Simulation summary

formula, space group, system, method, median of the energy distribution of optical transitions [eV]
SrSiO₃, Pm3̄m, -, DFT-PBEsol, 11.40
Mg4ZnHgAs4, P3m1, 1 + 1 superlattice, EV93, 3.197
CaBi₂O₄ (calcium bismuth oxide), C2/m, -, DFT (LDA), 6.206
Cu₄Ge₂TeSSe₄, Cm, periodic 1/1 multilayer, DFT-r2SCAN, 2.424
CsScCdS₃ (cesium scandium cadmium sulfide), Cmcm, -, HSE12s, 6.860
Cu2AlGaS4, P2221, 2 + 2 superlattice, DFT-PBEsol, 5.378
T-NbYO₄, -, -, DFT-HSE06, 9.863
SnSiO₄, Cmmm, -, DFT-PBEsol, 10.29
SbNbO₄, Cmc2₁, -, DFT-PBEsol, 5.602
CuAgSc₂S₄ (copper silver scandium sulfide), I4̄, periodic 1/1 multilayer, DFT-r2SCAN, 4.512
PbSeS, P2/m, periodic 1/1 multilayer, GW (G0W0@HSE06), 4.618
ZnCN2, R-3m, -, BEEF-vdW, 6.586